RPBE gives half-Heusler YNiBi in F-43m (compare: mixture) a volume V from the Hammer–Hansen–Nørskov functional (RPBE) of 23.48 Å³ per atom and an E_form (GGA-RPBE) of -0.660 eV per atom. RPBE predicts that the strontium nickel antimonide SrNiSb in P-6m2 (compare: mixture) has a volume V from the Hammer–Hansen–Nørskov functional (RPBE) of 26.67 Å³ per atom and an E_form (GGA-RPBE) of -0.627 eV per atom. RPBE gives K2CaRhSi in P4/nmm (compare: mixture) a volume V from the Hammer–Hansen–Nørskov functional (RPBE) of 40.91 Å³ per atom and an E_form (GGA-RPBE) of -0.427 eV per atom. RPBE gives molybdenum boron carbide (Mo2BC) in Cmcm (compare: mixture) a volume V from the Hammer–Hansen–Nørskov functional (RPBE) of 10.55 Å³ per atom and an E_form (GGA-RPBE) of -0.245 eV per atom.